DFT-PBEsol predicts that the band of the bend of OH bonded to Si (the higher in wavenumber of 2 such; one mode per cell) at the reacting site before the step Hf-O-H* + ZnEt2 → Hf-O-ZnEt* + C2H6 (earlier: HfCl4 binds at O-H and loses Cl as HCl, then H2O replaces the grafted group's Cl with OH, releasing HCl (three times)) on Q³ α-cristobalite SiO2(101) surface (4.9 SiOH nm⁻²) (A_cell = 1.6 nm²) (remark: not checked against measurements) has an IR band intensity per simulation cell (electric field along the surface normal) of 21 km/mol.
HSE06 on r2SCAN geometries gives an O atom (bonded to 2 In and 2 Zn; to 3 In without the defect; 2.61 Å from the defect) at an O vacancy with one H 2.3 Å away (charge -1; as H on metal; the missing O was bonded to 3 In and 1 Ga; the metals nearest to the vacant site are In at 1.9 Å, In at 1.9 Å, Ga at 2.1 Å, In at 2.6 Å and Ga at 3.6 Å) in amorphous InGaZnO4 (a-InGaZnO4) (remark: such values missed their lab check; a learned potential made the glass; it may ionize in a larger cell; metals trap two of the electrons, and in HSE06 such forms are almost never as stable as charge +1) a ¹⁷O quadrupole coupling C_Q (eQV_zz/h) of 5.58 MHz.
RPBE//r2SCAN+rVV10 predicts that the removal of one surface atom as SiF2(g) on H-terminated Si(110) (one H per top Si atom) with 1.6 HF per nm² adsorbed (A = 1.25 nm² per surface cell) (remark: not checked against measurements; a rebuilt layer, which a real surface needn't reach; an upper bound) has a lowest-energy removal cost among the sites examined, any ligands taken off the surface of 1.08 eV.
HSE06 ΔSCF gives a Si atom (bonded to 1 H at 1.47 Å, 2 Si at 2.34 to 2.35 Å and 1 Ge at 2.38 Å; bonded to the added H; 4.6 Å into the Si0.75Ge0.25 from the Si0.75Ge0.25/SiO2 interface at the channel's upper face) at a Si vacancy with added 4 H (charge 0; 3.0 Å into the Si0.75Ge0.25 from the Si0.75Ge0.25/SiO2 interface at the channel's upper face) in a stack of HfO2/SiO2 on Si0.75Ge0.25(001) strained to Si (remark: atoms' shifts narrowly missed their lab check; one small model of the interface; the alloy is an ordered stand-in; the frozen core made Si's shifts 12% too large in test molecules) a XPS binding-energy shift of Si 2p from the same atom's defect-free value of -0.16 eV.
PBEsol on HSE06 geometries gives a Ca dopant on a Hf site next to Cu in an interstitial position in monoclinic hafnium oxide in P2_1/c, no. 14 (charge 0, spin 1/2, about C1 symmetry, nucleus: Ca with 7 O at 2.19 to 2.40 Å and 1 Cu at 2.52 Å, part of the defect, 2.52 Å from the atom with the most spin) (remark: the isotropic part lacks core polarization) an isotropic ⁴³Ca hyperfine coupling a of 1.26 MHz and an anisotropic ⁴³Ca hyperfine constant b (A∥ = a + 2b) of -0.10 MHz.
r2SCAN+rVV10 predicts that an initially bare α-MoO3(010) slab carrying 5.4 adsorbed HBr per nm² (A = 1.29 nm² per surface cell) (remark: a rebuilt layer, which a real surface needn't reach; from a provisional projection; the slab may be too thin) has an average ICOHP of the H-O bonds for added H coordinated to 1 O of -8.76 eV and an average covalent bond order ICOBI between H and O for newly added H bonded to 1 O of 0.67.
RPBE//r2SCAN+rVV10 predicts that the reaction F* + H* → HF (ligand's removal by adsorbed hydrogen; following HF → F* + H*) on W(110) surface, no adsorbates or surface termination groups (lateral cell area of 1.13 nm²) (remark: not checked against measurements) has a reaction energy ΔE_r to the isolated products of 1.43 eV, a reaction energy to the adsorbed products, before desorption of 1.42 eV and an energy cost of desorbing the gaseous product from the surface of 0.01 eV.
LC-ωPBE-D3(BJ)/SMD//B3LYP-D4 predicts that the aqueous cleavage of the Si-N bond of SiF3-N(CH3)2 (a cluster model of SiCN) by water (3 further explicit waters, in pure water, associative path) (remark: this method missed its lab check; in ωB97M-V/SMD it lies below a neighboring minimum, so is no barrier from that side) has a Gibbs free energy of TS3 (2 H transfers) relative to the separated reactants at 25 °C of 20.5 kJ mol⁻¹.